Simulation summary

## bare Mo(110) slab, Mo(CO)6 adsorbed on a full inhibitor layer of butylamine (bound by BuNH2 → C4H10N* + ½ H2; 5.9 per nm²), 1.54 nm² cell
r²SCAN+rVV10 results
minimum O(molecule)–H(inhibitor) distance: 2.60 Å
precursor Mo height above the top non-hydrogen atom of the undisturbed layer: 3.6 Å
net molecular charge in the adsorbed state (Bader partitioning): -0.08 e

## clean TiN(100) surface, W(CO)6 adsorbed on a full inhibitor layer of butanethiol (bound by BuSH → C4H9S* + ½ H2; 5.6 per nm²), 1.78 nm² cell
r²SCAN+rVV10 results
remark: its electronic state is in doubt; the reference layer relaxed to a lower form
minimum O(molecule)–H(inhibitor) distance: 2.53 Å
precursor W height above the top non-hydrogen atom of the undisturbed layer: 4.1 Å
net molecular charge in the adsorbed state (Bader partitioning): -0.02 e

## bare Cu(111) slab, RuO4 adsorbed on a full inhibitor layer of aniline (bound by aniline → C6H6N* + ½ H2; 5.4 per nm²), 1.48 nm² cell
r²SCAN+rVV10 results
minimum O(molecule)–H(inhibitor) distance: 2.44 Å
precursor Ru height above the top non-hydrogen atom of the undisturbed layer: 3.1 Å
net molecular charge in the adsorbed state (Bader partitioning): -0.40 e